DFT results

[r²SCAN+rVV10] Cu3SbTe4 in I-42m: average interband ε₂ between 800 and 2500 nm = 12
[r2SCAN meta-GGA] PtAgAu4 in Cmmm: average interband ε₂ between 800 and 2500 nm = 27
[r2SCAN meta-GGA] YRhIrGe2 in I-4m2: average interband ε₂ between 800 and 2500 nm = 27
[r2SCAN meta-GGA] BaCu12Si6 in R-3m: average interband ε₂ between 800 and 2500 nm = 43